Simulation summary

| formula | symmetry | case | method | result |
|---|---|---|---|---|
| Pt3NiAl4 | #146 | +2% uniaxial strain along [1-100] | PBE | computed band gap E_g 0.00 eV |
| CuGaSeTe | #24 | +1% biaxial strain in the (001) plane | revPBE | total energy per atom referenced to zero strain 0.992 meV atom⁻¹; mean in-plane stress σ_∥ (positive = tensile) 0.643 GPa |